{"formula": "AlYSr", "sg": "Cmcm, No. 63", "xc": "DFT-r2SCAN", "bandwidth of hyperbolic dispersion [eV]": 0.13, "mean ε2 over 800–2500 nm (interband only, no Drude term)": 22}
{"formula": "InCuEr", "sg": "P6̄2m, No. 189", "xc": "DFT-r2SCAN", "bandwidth of hyperbolic dispersion [eV]": 0.00, "mean ε2 over 800–2500 nm (interband only, no Drude term)": 34}
{"formula": "NiAs-type BiPt", "xc": "DFT-r2SCAN", "bandwidth of hyperbolic dispersion [eV]": 0.00, "mean ε2 over 800–2500 nm (interband only, no Drude term)": 34}
{"formula": "AlNi₂Tb₂", "sg": "Immm, No. 71", "xc": "DFT-r2SCAN", "bandwidth of hyperbolic dispersion [eV]": 0.00, "mean ε2 over 800–2500 nm (interband only, no Drude term)": 39}